Calculated properties

crystal & symmetry & system & functional & remark & equilibrium E$_a$ for W-vacancy-assisted diffusion from the ground-state site, W-rich [eV] & Q (V_W mechanism, equilibrium, C-rich, from the most stable site) [eV] \\
\hline
WC (tungsten monocarbide) & P$\bar{6}$m2, No. 187 & Au solute, Δμ$_i$ ≤ 0 and vacancy E$_f$ ≥ 0 as the only bounds on the rich limits, no limits from other compounds & PBEsol on r²SCAN geometries & the same calculation in r2SCAN missed its lab check & 9.79 & 9.30 \\